Computed values

According to r²SCAN, an O vacancy neighboring a Sc-on-Hf substitution in monoclinic HfO2 in P21/c, #14 has a lowest energy found relative to the nearest-neighbour configuration for defects 3.57 Å apart in charge state +1 of 0.48 eV, a lowest energy found relative to the nearest-neighbour configuration for defects 3.73 Å apart in charge state +1 of 0.56 eV, a lowest energy found relative to the nearest-neighbour configuration for defects 3.92 Å apart in charge state +1 of 0.52 eV, a lowest energy found relative to the nearest-neighbour configuration for defects 4.28 Å apart in charge state +1 of 0.52 eV, a lowest energy found relative to the nearest-neighbour configuration for defects 4.52 Å apart in charge state +1 of 0.51 eV and a lowest energy found relative to the nearest-neighbour configuration for defects 4.77 Å apart in charge state +1 of 0.52 eV.

At the r²SCAN level, P at a substitutional site neighboring In at a substitutional site in diamond cubic Si shows a lowest energy found relative to the nearest-neighbour configuration for defects 3.85 Å apart in charge state 0 of 0.53 eV, a lowest energy found relative to the nearest-neighbour configuration for defects 4.52 Å apart in charge state 0 of 0.63 eV and a lowest energy found relative to the nearest-neighbour configuration for defects 5.45 Å apart in charge state 0 of 0.65 eV.

According to r²SCAN, Ga on Si's site next to P on Si's site in 4H-SiC in P63mc has a lowest energy found relative to the nearest-neighbour configuration for defects 4.36 Å apart in charge state 0 of 0.17 eV.

At the r²SCAN level, B on Ga's site next to Sn on Ga's site in wurtzite GaN in P63mc shows a lowest energy found relative to the nearest-neighbour configuration for defects 4.5 Å apart in charge state +1 of 0.09 eV.

At the r²SCAN level, an O vacancy neighboring an Al-on-Zr substitution in monoclinic ZrO2 shows a lowest energy found relative to the nearest-neighbour configuration for defects 3.61 Å apart in charge state +1 of 0.98 eV, a lowest energy found relative to the nearest-neighbour configuration for defects 3.75 Å apart in charge state +1 of 0.93 eV, a lowest energy found relative to the nearest-neighbour configuration for defects 3.96 Å apart in charge state +1 of 0.80 eV, a lowest energy found relative to the nearest-neighbour configuration for defects 4.31 Å apart in charge state +1 of 0.76 eV, a lowest energy found relative to the nearest-neighbour configuration for defects 4.57 Å apart in charge state +1 of 0.87 eV and a lowest energy found relative to the nearest-neighbour configuration for defects 4.81 Å apart in charge state +1 of 0.87 eV.

At the r²SCAN level, a Zn-on-Al substitution neighboring a C-on-N substitution in w-AlN shows a lowest energy found relative to the nearest-neighbour configuration for defects 3.08 Å apart in charge state -2 of -0.18 eV, a lowest energy found relative to the nearest-neighbour configuration for defects 3.64 Å apart in charge state -2 of -0.27 eV and a lowest energy found relative to the nearest-neighbour configuration for defects 4.37 Å apart in charge state -2 of -0.27 eV.

According to r²SCAN, Be on Ga's site next to N on O's site in beta-Ga2O3 in C2/m has a lowest energy found relative to the nearest-neighbour configuration for defects 3.4 Å apart in charge state -2 of -0.62 eV, a lowest energy found relative to the nearest-neighbour configuration for defects 3.57 Å apart in charge state -2 of -0.61 eV, a lowest energy found relative to the nearest-neighbour configuration for defects 4.23 Å apart in charge state -2 of -0.62 eV, a lowest energy found relative to the nearest-neighbour configuration for defects 4.34 Å apart in charge state -2 of -0.67 eV and a lowest energy found relative to the nearest-neighbour configuration for defects 4.41 Å apart in charge state -2 of -0.74 eV.

According to r²SCAN, C at a substitutional site neighboring Al at a substitutional site in diamond-cubic Ge in Fd-3m, #227 has a lowest energy found relative to the nearest-neighbour configuration for defects 4.01 Å apart in charge state -1 of 0.60 eV, a lowest energy found relative to the nearest-neighbour configuration for defects 4.71 Å apart in charge state -1 of 0.68 eV and a lowest energy found relative to the nearest-neighbour configuration for defects 5.68 Å apart in charge state -1 of 0.65 eV.

At the r²SCAN level, an Y-on-Zr substitution neighboring a F-on-O substitution in zircon-type ZrSiO4 shows a lowest energy found relative to the nearest-neighbour configuration for defects 4.06 Å apart in charge state 0 of 0.34 eV, a lowest energy found relative to the nearest-neighbour configuration for defects 4.25 Å apart in charge state 0 of 0.26 eV, a lowest energy found relative to the nearest-neighbour configuration for defects 4.37 Å apart in charge state 0 of 0.32 eV, a lowest energy found relative to the nearest-neighbour configuration for defects 4.55 Å apart in charge state 0 of 0.20 eV and a lowest energy found relative to the nearest-neighbour configuration for defects 4.91 Å apart in charge state 0 of 0.29 eV.

At the r²SCAN level, As on Si's site next to P on Ge's site in zinc-blende SiGe in F-43m (an ordered alloy) (remark: As_Si–P_Ge(+2) can rearrange into a lower defect; As_Si–P_Ge can rearrange into a lower defect) shows a lowest energy found relative to the nearest-neighbour configuration for defects 4.6 Å apart in charge state +2 of -0.46 eV.

According to r²SCAN, a Se-on-P substitution neighboring a S-on-P substitution in zinc blende InP in F-43m, #216 has a lowest energy found relative to the nearest-neighbour configuration for defects 5.91 Å apart in charge state +2 of -0.08 eV.

At the r²SCAN level, a Ga-on-Ge substitution neighboring a F-on-O substitution in argutite (GeO2) shows a lowest energy found relative to the nearest-neighbour configuration for defects 3.35 Å apart in charge state 0 of 0.40 eV, a lowest energy found relative to the nearest-neighbour configuration for defects 3.45 Å apart in charge state 0 of 0.36 eV, a lowest energy found relative to the nearest-neighbour configuration for defects 3.93 Å apart in charge state 0 of 0.45 eV, a lowest energy found relative to the nearest-neighbour configuration for defects 4.33 Å apart in charge state 0 of 0.37 eV and a lowest energy found relative to the nearest-neighbour configuration for defects 4.41 Å apart in charge state 0 of 0.41 eV.

At the r²SCAN level, Cl on S's site next to W on Mo's site in 2H-MoS2 in P63/mmc shows a lowest energy found relative to the nearest-neighbour configuration for defects 3.98 Å apart in charge state +1 of -0.07 eV, a lowest energy found relative to the nearest-neighbour configuration for defects 4.61 Å apart in charge state +1 of -0.05 eV and a lowest energy found relative to the nearest-neighbour configuration for defects 5.08 Å apart in charge state +1 of -0.06 eV.

According to r²SCAN, Cu on Zn's site next to Si on Zn's site in wurtzite ZnO in P63mc has a lowest energy found relative to the nearest-neighbour configuration for defects 4.56 Å apart in charge state +1 of 0.42 eV.

According to r²SCAN, an Y vacancy neighboring a Ge-on-Y substitution in cubic Y2O3 has a lowest energy found relative to the nearest-neighbour configuration for defects 5.31 Å apart in charge state -2 of 0.65 eV and a lowest energy found relative to the nearest-neighbour configuration for defects 5.35 Å apart in charge state -2 of 0.72 eV.

According to r²SCAN, N at a substitutional site neighboring Be at a substitutional site in C in Fd-3m, #227 has a lowest energy found relative to the nearest-neighbour configuration for defects 2.52 Å apart in charge state -1 of 2.37 eV, a lowest energy found relative to the nearest-neighbour configuration for defects 2.95 Å apart in charge state -1 of 2.59 eV and a lowest energy found relative to the nearest-neighbour configuration for defects 3.56 Å apart in charge state -1 of 2.83 eV.